HF-adsorbed hydroxylated β-Ga₂O₃(010) (5.8 HF/nm² on a surface with 5.8 terminal and 5.8 bridging OH/nm²), 1.37 nm² supercell by r²SCAN+rVV10 (remark: from a provisional projection; the starting surface has a lower form) => average ICOHP of the H-O bonds for added H coordinated to 1 O -8.12 eV, mean BO(H–O) by ICOBI, added H bonded to 1 O 0.63
a free-standing (100) film of 6 cation layers cut from non-polar orthorhombic (Pbcn) ZrO2, indexed on a 5.0 × 5.6 × 5.2 Å cell, with 1 × (O replaced by NH) on each face per 29 Å² cell by r²SCAN+rVV10 (remark: not checked against measurements; the Pbcn crystal isn't quite a minimum; it may have no barrier to the lower form; only metastable) => cation Bader charge averaged over cation layer 1 on both sides (layer 1 = outermost) 2.55 e, cation Bader charge averaged over cation layer 2 on both sides (layer 1 = outermost) 2.63 e, cation Bader charge averaged over cation layer 3 on both sides (layer 1 = outermost) 2.68 e